With HSE06 hybrid DFT, we obtain for bismuth on the beryllium site in bromellite (BeO) a minimum Bi–O interatomic distance in charge state -3 of 2.14 Å, a bismuth displacement from the lattice site in the -3 charge state of 0.31 Å, a minimum Bi–O interatomic distance in charge state -5 of 2.51 Å and a bismuth displacement from the lattice site in the -5 charge state of 0.05 Å.